a-InGaO (In:Ga = 1:2), O atom (bonded to 1 In and 2 Ga at 1.89 to 2.11 Å) (the higher in coupling of 2 such), pristine, quenched model 5 / HSE06 on r2SCAN geometries (remark: such values missed their lab check; a learned potential made the glass) / NQCC C_Q for ¹⁷O: 4.80 MHz